Calculations on Hg2SiSe4 [No. 121] with GGA-PBEsol (remark: doubtful) yield a mean clamped-ion dielectric constant of 9.391 and an orientationally averaged refractive index in the long-wavelength limit of 3.064. With GGA-PBEsol, we obtain for MgHgS2 [No. 26] (remark: doubtful) a mean clamped-ion dielectric constant of 6.200 and an orientationally averaged refractive index in the long-wavelength limit of 2.490. With AK13, we obtain for Pb3ZnS2Te2 [No. 156] a mean clamped-ion dielectric constant of 6.401, an orientationally averaged refractive index in the long-wavelength limit of 2.530 and a double refraction (ne − no) of 0.085. Calculations on Ga4P3As [R3m] with GGA-PBEsol (remark: doubtful) yield a mean clamped-ion dielectric constant of 11.24 and an orientationally averaged refractive index in the long-wavelength limit of 3.353.